{"formula": "Be₂Si₂PBi₃", "sg": "No. 5", "xc": "DFT (PBEsol)", "elastic Debye temperature [K]": 278.4}
{"formula": "KScGeBr3Cl3", "sg": "P1", "xc": "DFT (PBEsol)", "elastic Debye temperature [K]": 141.2}